Calculated properties

crystal	space group	method	remark	E<sub>mix</sub> (ref. HfTiO<sub>4</sub> and ZrTiO<sub>4</sub>, both P4/nbm) [meV atom⁻¹]
ordered Hf<sub>0.25</sub>Zr<sub>0.25</sub>Ti<sub>0.5</sub>O<sub>2</sub>	No. 89	DFT-HSE06	doubtful: it includes the strain energy of another functional's geometry	0.328